DFT results

Within r2SCAN+rVV10, the reaction RuCp2 → C10H9Ru* + H* (by C-H scission; RuCp2 = bis(cyclopentadienyl)ruthenium) on bare molybdenum(110) (simulation cell cross-section 1.12 nm²) (remark: not checked against measurements) is found to have a reaction energy before product desorption, relative to the separated reactants of -4.34 eV.
Within r2SCAN+rVV10//rev-vdW-DF2, the reaction Pt(cyclo[CCHCHCHCH])* → Pt* + cyclo[CCHCHCHCH]* on Si-terminated PtSi(011) (axes b < a < c) (remark: this method puts whole depositions too far uphill) is found to have a reaction energy for separately adsorbed reactants and products of 0.65 eV.
Within optB88-vdW//rev-vdW-DF2, AlH(N(CH3)2)* dissociation to Al(N(CH3)2)* and H* on the W(110) surface (remark: this method puts whole depositions too far uphill) is found to have a reaction energy for separately adsorbed reactants and products of -0.13 eV.
the reaction Cu(Me-amd)* → Cu(CH3NC(CH3)NCH2)* + H* on Al-terminated θ-CuAl2(001) (Me-amd: N,N'-dimethylacetamidinate) was studied in rev-vdW-DF2 (remark: this method puts whole depositions too far uphill), where its reaction energy for separately adsorbed reactants and products equals 0.19 eV.
Within r2SCAN+rVV10//rev-vdW-DF2, the reaction CH3C(CH3)NC(CH3)(O)O* → CH3C(CH3)NC(CH3)O* + O* on Cu(111) (remark: not checked against measurements) is found to have a reaction energy for separately adsorbed reactants and products of -0.18 eV.
Within r2SCAN+rVV10//rev-vdW-DF2, the IrSi(011) surface step from IrCl(CO)3* + SiH3* to Ir(CO)3* + SiH3Cl* (terminating layer Si, crystal axes b < a < c) (remark: this method puts whole depositions too far uphill) is found to have a reaction energy for separately adsorbed reactants and products of 0.92 eV.
The etch step (*N)3SiF + F2(g) → (*N)2SiF2 + *NF (F2 breaking the Si-N back bond) on F/NH-terminated a-Si3N4 (4.3 F/nm², 4.3 NH/nm²) (1.16 nm² slab cell, reaction at the Si with starting bonds of 1.58 Å to F and 1.73, 1.77 and 1.80 Å to N, of which the 1.80 Å one is cleaved) was studied in rev-vdW-DF2//r2SCAN+rVV10 (remark: not checked against measurements; its edge-sharing tetrahedra may be unusually reactive; one patch of a glass that a learned potential made; one site of one small amorphous model; the surface is metastable, as it has a lower form), where its relative energy of the product (separated reactants = 0) equals -3.84 eV.
Within HSE06-D3(BJ)//r2SCAN+rVV10, the reaction HfCp(NMe2)3 → HfCp(NMe2)3* (between the inhibitors; HfCp(NMe2)3 = (cyclopentadienyl)tris(dimethylamido)hafnium) at a full inhibitor layer of 1,3-dimethylimidazol-2-ylidene (bound by IMe + H* → C5H9N2*; 0.8 per nm²) on OH-terminated amorphous HfO2 (6.7 OH nm⁻²) (simulation cell cross-section 1.19 nm²) (remark: not checked against measurements; one patch of a glass that a learned potential made) is found to have a reaction energy before product desorption, relative to the separated reactants of -1.88 eV.
Within optB88-vdW//r2SCAN+rVV10, the reaction RuO4 → RuO3* + O* at a full inhibitor layer of iodoethane (bound by EtI → C2H4* + I* + ½ H2; 2.5 per nm²) on bare ruthenium(0001) (simulation cell cross-section 1.57 nm²) (remark: not checked against measurements; the inhibitors move aside, over an unknown barrier) is found to have a reaction energy before product desorption, relative to the separated reactants of -3.85 eV.
Within rev-vdW-DF2//r2SCAN+rVV10, the reaction O-H* + Ti(NMe2)4 → O-Ti(NMe2)3* + HNMe2 (Ti(NMe2)4 = tetrakis(dimethylamido)titanium) on OH-terminated amorphous SiO2 (4.1 OH nm⁻²) (simulation cell cross-section 1.45 nm²) (remark: not checked against measurements; one patch of a glass that a learned potential made; the slab has a lower form) is found to have a reaction energy before product desorption, relative to the separated reactants of -1.23 eV, a ΔE_rxn (separated reactants → separated products) of -1.18 eV and a reaction energy for desorption of the gaseous product of 0.04 eV.
Within r2SCAN+rVV10//rev-vdW-DF2, TiBr3* → TiBr2* + Br* on C49 TiSi2(021) (Si-terminated, a < c < b setting) (remark: this method puts whole depositions too far uphill; the surface itself rearranges) is found to have a reaction energy for separately adsorbed reactants and products of -0.24 eV.
the reaction TaH(Cp)* → Ta(Cp)* + H* on N-terminated ε-TaN(10-11) was studied in optB88-vdW//rev-vdW-DF2 (remark: this method puts whole depositions too far uphill), where its reaction energy for separately adsorbed reactants and products equals -0.04 eV.
SiH2F2(ads) → SiH2F(ads) + F(ads) on hexagonal MoSi2(10-11) (Si termination) was studied in optB88-vdW//rev-vdW-DF2 (remark: not checked against measurements; the surface itself rearranges; a pose with a barely broken bond is lower), where its reaction energy for separately adsorbed reactants and products equals -0.21 eV.
the reaction Co(tmeda)Cl2* → CoCl2* + tmeda* on Al/Co-terminated CoAl(110) (tmeda: tetramethylethylenediamine) was studied in optB88-vdW//rev-vdW-DF2 (remark: this method puts whole depositions too far uphill), where its reaction energy for separately adsorbed reactants and products equals -0.23 eV.
The reaction [C2H6N]* + Mo(C6H6)2 → [C2H6N]Mo(C6H6)* + C6H6 at a full inhibitor layer of bis(dimethylamino)dimethylsilane (bound by SiMe2(NMe2)2 → SiC4H12N* + C2H6N*; 1.1 per nm²) on bare TiN(100) (1.78 nm² cell) was studied in rev-vdW-DF2//r2SCAN+rVV10 (remark: not checked against measurements; a structure isn't fully relaxed; other bonds change too), where its ΔE_rxn (separated reactants → separated products) equals -0.33 eV.
Within r2SCAN+rVV10//rev-vdW-DF2, the elementary step CH2CC* + * → CHCC* + H* on NbSi2(10-12) with Si termination (remark: not checked against measurements; the surface itself rearranges) is found to have a reaction energy for separately adsorbed reactants and products of -0.19 eV.